a-HfO2 (6.7 OH/nm²), surface O atom (bonded to 3 Hf; 3.9 Å below the adsorbate-free surface's top heavy atom) beside reacted SiH3Cl (split into SiH3 (on O) and Cl (on Hf)), coverage = 0.84/nm2 by r2SCAN on r2SCAN+rVV10 geometries (remark: one small patch, and a learned potential made the glass; other products may be lower) => net Bader charge of the oxygen atom in the ground state -1.27 e, Bader atomic charge q(O) in the core-hole final state, hole charge counted -0.78 e
reaction Al(CH3CH(CH2)CH3)3I* + Cu* → Al(CH3CH(CH2)CH3)2I* + Cu(CH3CH(CH2)CH3)* on Al/Cu-terminated η2-CuAl(001) (axes b < c < a) by RPBE//rev-vdW-DF2 (remark: DFT didn't follow the whole path) => E_act vs. separately adsorbed reactants 0.73 eV
pristine β-Si3N4(0001), surface N atom (bonded to 2 Si, and to Si of the adsorbate; 0.2 Å below the adsorbate-free surface's top heavy atom) beside reacted SiH2I2 (split into H2ISi (on N and Si) and I (on Si)), coverage = 0.67/nm2 by PBEsol ΔSCF on r2SCAN+rVV10 geometries (remark: its lab check passed, but had no case like this; the surface is metastable, as it has a lower form; other products may be lower) => N 1s core ionization energy (relative to the vacuum level of the surface with no adsorbate, calibrated using one experimental peak) 403.59 eV, N 1s CLS relative to the substrate component 0.78 eV
OZn, S–vacancy complex (S_{O}–V_{O}), Cs geometry, charge q = 0 by RPBE at r2SCAN's lattice => mean S–Zn distance (defect S to 4 Zn neighbours) 2.250 angstrom
theta-Al2O3, Mg–vacancy complex (Mg_{Al}–V_{O}), charge 0, spin 1/2, on the O site with 3 Al at a mean 1.83 Å and the Al site with 6 O at a mean 1.93 Å, about C1 symmetry, nucleus: Al with 5 O at 1.85 to 1.91 Å, 3.45 Å from the atom with the most spin by PBEsol on HSE06 geometries (remark: this charge is never the stable one; the isotropic part lacks core polarization) => ²⁷Al isotropic hyperfine coupling constant 55.4 MHz, ²⁷Al anisotropic hyperfine constant b (A∥ = a + 2b) 6.10 MHz
MgO, Ge-for-Mg substitution, total spin moment of 1 μB in the +1 charge state and 0 μB in the 0 charge state by r²SCAN (remark: one charge is never the lowest (negative U)) => offset ΔQ of the potential energy curve minima for charge states +1 and 0 1.37 amu^½ Å, maximum atomic displacement between charge states +1 and 0 0.13 angstrom
amorphous multicomponent oxide with In, Ga and Zn cations in a mole ratio of 2:3:1, O atom (neighbours Ga at 1.78 Å (which has 4 O), In at 2.05 Å (5 O), In at 2.18 Å (6 O)), non-defective cell, melt-quench realization 5, spectrum broadened by 1 eV, photon energies calibrated using the experimental ZnO peak by r2SCAN with half a core hole (remark: not checked against measurements; a learned potential made the glass) => O K-edge XAS peak cross-section (1st of 3 peaks) 0.95 Mb, σ_peak (O K-edge, 2nd of 3 peaks) 0.93 Mb, O K-edge absorption cross section at the 3rd of 3 peaks 0.39 Mb
gaseous GeH(NH2)2, name: diamidohydridogermanium by G0W0@ωB97X-D3(BJ)//ωB97X-D3(BJ) (remark: not checked against measurements) => electron binding energy of occupied level 13, numbered downward from the highest with degenerate levels taken together 26.7 eV
AlN, Ni-for-Al substitution, charge -2, spin 1/2, about Cs symmetry, nucleus: Al with 4 N at 1.88 to 1.89 Å, 5.06 Å from the atom with the most spin by DD-PBE0 on HSE06 geometries => quadrupole coupling constant CQ(²⁷Al) -0.50 MHz, N↑ − N↓ in the atom's Voronoi cell 0.001 electrons
the reaction SiClI* → SiCl* + I* on Si-terminated Mo5Si3(110) by harmonic transition-state theory on r2SCAN+rVV10//rev-vdW-DF2 (remark: the same calculation in rev-vdW-DF2 missed its lab check on barriers) => log10 of the rate constant of the forward reaction in s⁻¹ at 200 °C 9.0, log10 of the rate constant of the forward reaction in s⁻¹ at 300 °C 9.6, log10 of the rate constant of the forward reaction in s⁻¹ at 400 °C 10.0, log10 of the reverse rate coefficient in s⁻¹ per surface site at 300 °C, for unit coverages of the reacting species 3.7
amorphous multicomponent oxide with In, Ga and Zn cations in a mole ratio of 2:1:2, O atom (bonded to 3 In and 1 Zn; 2.71 Å from the defect) at an O vacancy holding two H (charge 0; as two H on metals; the missing O was bonded to 3 In and 1 Zn; nearest metals In at 2.0 Å, Zn at 2.1 Å, In at 2.2 Å, In at 2.3 Å and Zn at 3.6 Å) by HSE06 on r2SCAN geometries (remark: such values missed their lab check; a learned potential made the glass) => C_Q (e²qQ/h) of ¹⁷O -2.67 MHz
aqueous [Co(C4H3O6)(H2O)3], octahedral, singlet, ligand bound by 1 alcohol O and 2 carboxyl O, protonated at alcohol O; ligand, in any protonation state: L-tartrate by B3LYP-D4/C-PCM with no outer waters => maximum harmonic vibrational wavenumber 3795 cm⁻¹
uncovered (110) surface of GeO2 with the rutile structure, ordered monolayer of the thiol C10H5F17S (R-SH → RS* + H*, R = 1H,1H,2H,2H-perfluorodecyl, H* on a surface anion), Γ = 3.74 molecules nm⁻², 2/cell by rev-vdW-DF2 (remark: sensitive to the slab's thickness) => number of gauche torsions along the tails, Ng 1 per cell, average number of molecule–surface bonds 1 per molecule, mean bond length between adsorbate S and surface Ge 2.35 angstrom
Al(CH3CH(CH2)CH3)3Cl* → Al(CH3CH(CH2)CH3)3* + Cl* on the Al-terminated Ni2Al3(10-11) surface by optB88-vdW//rev-vdW-DF2 (remark: the same calculation in rev-vdW-DF2 missed its lab check; no saddle was found on the path) => ΔE_max of the proposed path vs. adsorbed reactant 0.42 eV
anatase TiO2(001) hydroxylated to 4.7 terminal OH groups/nm², C atom (bonded to 2 H, N and C) of intact adsorbed BuNH2, coverage = 0.78/nm2 by PBEsol ΔSCF on r2SCAN+rVV10 geometries (remark: not checked against measurements; the real surface's full reconstruction is left out; at best metastable, as a reacted form is lower) => core-level C 1s binding-energy shift (relative to C bonded to 2 H, N and C in gaseous BuNH2) 0.07 eV
Rh(C5H5) fragments adsorbed on Rh(100), slab area 1.82 × 10⁻¹⁴ cm² per cell by r2SCAN+rVV10//rev-vdW-DF2 (remark: not checked against measurements) => average formation energy per adsorbate with respect to solid Rh, CH4 gas and H2 gas, 5.5 adsorbates/nm² 5.97 eV
V_N–2F complex near the HfO2/GaN(0001) interface, Ga-face GaN(0001)/HfO2, interface no. 1, 1.5 Å on the GaN side by TASK (remark: one site in one model; one charge is only metastable; includes a wider rearrangement of the stack; the same calculation in HSE06 missed its lab check) => (+1/0) charge transition level above the VBM of GaN 3.75 eV
homogeneous gas reaction SiCl(CH3)3 + OH → SiCl(CH2)(CH3)2 + H2O (abstraction route) by ωB97X-D3(BJ) => length of the newly formed O–H bond in the second product 0.96 angstrom, Mayer bond order between the newly bonded O and H atoms in the second product 1.00, net charge on O in the second product from Hirshfeld population analysis -0.33 e
slab of Ge(110) whose top-layer atoms are each capped with one H, etch step (*Ge)(*GeH)2Ge• + PF5(g) → (*Ge)(*GeH)2GeF + PF4(g) (the dangling bond taking F from PF5), simulation box with 1.36 nm² in-plane area by HSE06-D3(BJ)//r2SCAN+rVV10 (remark: not checked against measurements) => net energy change from isolated reactants to isolated products 0.72 eV, reaction energy ΔEr (free reactants to adsorbed products, desorption excluded) 0.37 eV, desorption energy of the gas-phase product 0.35 eV
α-cristobalite SiO2(101) with 4.9 single silanols per nm², reaction O-H* + SiCl4 + pyridine → O-SiCl3* + pyridine·HCl (first ligand exchange), 1.63 nm² cell by HSE06-D3(BJ)//r2SCAN+rVV10 with a ωB97M-V cluster correction (remark: not checked against measurements) => co-adsorption energy of both molecules before reaction, negative if bound -1.37 eV, net energy change from isolated reactants to isolated products -0.83 eV, energy of reaction with all products still adsorbed, relative to the isolated reactants -2.22 eV, gaseous product desorption energy 1.39 eV
CH3CH2CHC* → CH3CHCHC* + H* on the Mo/Si-terminated (110) surface of tetragonal MoSi2 by r2SCAN+rVV10//rev-vdW-DF2 (remark: not checked against measurements) => ΔE_rxn (species adsorbed separately) 0.08 eV
Ga_Si near the Si3N4/Al0.25Ga0.75N polar-face interfaces, amorphous Si3N4 on Al0.25Ga0.75N(0001) (metal polarity), interface 1, 5.6 Å into the Si3N4, N coordination 4 by HSE06 (remark: one site in one model) => total spin magnetic moment (q = +1) 0.00 Bohr magnetons, shortest bond distance from the Ga atom, to a neighbouring N, charge state +1 1.823 angstrom, net atomic charge on the Ga atom from IAO population analysis, charge state +1 0.86 e
gas-phase ligand exchange Pt(CH3)3Cp + SiH3N(CH3)2 → Pt(N(CH3)2)(CH3)2Cp + SiH3CH3 by ωB97M-V//ωB97X-D3(BJ) (remark: not checked against measurements) => ΔrH(298 K) 71.4 kJ mol⁻¹, free enthalpy of reaction ΔrG at 100 °C and 1 bar 89.7 kJ mol⁻¹, free enthalpy of reaction ΔrG at 200 °C and 1 bar 93.8 kJ mol⁻¹, free enthalpy of reaction ΔrG at 300 °C and 1 bar 97.7 kJ mol⁻¹, free enthalpy of reaction ΔrG at 400 °C and 1 bar 101.4 kJ mol⁻¹
tungsten in place of an nickel atom in amorphous Ni55W45, mean value over the sites sampled by RPBE on r2SCAN geometries (remark: not checked against measurements; a learned potential made the glass) => E_sub (vs. bulk W and bulk Ni) 0.63 eV
clean Co(0001) surface, O atom (in CO; bonded to C; one of 2 alike) of the adsorbed product of the step Co(C5H5)(CO)* → Co(C5H5)* + CO* (earlier: CoCp(CO)2 dissociates at its bond to CO), coverage = 1.19/nm2 by r2SCAN on r2SCAN+rVV10 geometries (remark: the product may have lower forms) => net Bader charge of the oxygen atom in the ground state -1.16 e, Bader atomic charge q(O) in the core-hole final state, hole charge counted -0.73 e, ΔN_Bader of the adsorbate (core-hole state minus ground state, overestimates charge transfer) 1.01
gaseous SiCl3, name: silicon trichloride by binary-encounter-Bethe (BEB) theory on G0W0 levels//ωB97X-D3(BJ) (remark: not checked against measurements) => Maxwell-averaged electron ionisation rate coefficient ⟨σv⟩ at Te = 2 eV 2.6e-16 m³/s, Maxwell-averaged electron ionisation rate coefficient ⟨σv⟩ at Te = 3 eV 2.4e-15 m³/s, Maxwell-averaged electron ionisation rate coefficient ⟨σv⟩ at Te = 5 eV 1.7e-14 m³/s, Maxwell-averaged electron ionisation rate coefficient ⟨σv⟩ at Te = 10 eV 9.2e-14 m³/s
first transition state in the aqueous cleavage of the Hf-O bond of Hf(OH)3-OZr(OH)3 (a cluster model of doped or mixed HfO2) by H3PO4, 3 further explicit waters, etchant at 1 mol/L, a path on which the metal first binds the new group; at this point: Hf-O forms by B3LYP-D4/C-PCM => magnitude of the imaginary frequency ν‡ 74 cm⁻¹
Ti3SiC2 (P63/mmc), H migration by the interstitial mechanism by r²SCAN (remark: not checked against measurements) => migration energy for three-dimensional diffusion excluding zero-point energy 1.27 eV, zero-point-corrected energy barrier to three-dimensional migration 1.43 eV
N on Si's site near the interface of pseudomorphic Si0.75Ge0.25 on Si(001), 2.4 Å into the Si from interface 1, at a site bonded to 4 Si, Fermi level at the VBM of Si0.75Ge0.25, against N2 molecules and Si by HSE06 (remark: one site in one model; not checked against measurements) => formation energy of the +1 charge state 1.53 eV, formation energy of the 0 charge state 1.66 eV, formation energy of the -1 charge state 2.28 eV
Pd(001)/P4mm-PbZr0.5Ti0.5O3(001)/Pd(001) junction in short circuit, 16 cation planes thick, ending in (Zr,Ti)O2 below and PbO above, ordered alloy, fcc Pd strained to fit the film, single domain, polarized toward the top interface by TASK on r2SCAN+rVV10 geometries (remark: the same calculation in HSE06 missed its lab check; sensitive to the k-mesh; sensitive to spin) => electron Schottky barrier height with polarization pointing away from the interface 2.17 eV, electron injection barrier at the electrode to which the polarization points 2.35 eV, hole Schottky barrier height with polarization pointing away from the interface 1.24 eV, depth of the valence-band maximum below the electrode Fermi level (P toward the interface) 1.05 eV
[TeOF3(OH)]²⁻ anion in water, square-pyramidal geometry, spin singlet by B3LYP-D4/C-PCM with no outer waters => shortest Te–F bond length 2.142 angstrom, greatest distance from Te to a bonded F atom 2.222 angstrom, bond length R(Te–O_oxo) 1.853 angstrom, Te–OOH distance 2.091 angstrom
clean Ir(111) surface, band of the antisymmetric C-H stretch of CH3 bonded to Al and Ir (the higher in wavenumber of 2 such; one mode per cell) at the reacting site before the step Cl* + AlMe2* → AlMe2Cl (earlier: AlMe2Cl monomer dissociates at its bond to Cl), computational cell 1.0 nm² in area by r2SCAN+rVV10 (remark: such values missed their lab check in r2SCAN+rVV10) => harm. freq. 3068 cm⁻¹, anharmonic vibrational frequency in the Morse approximation 2935 cm⁻¹, harmonic frequency ω of the deuterated analog (D for H) 2264 cm⁻¹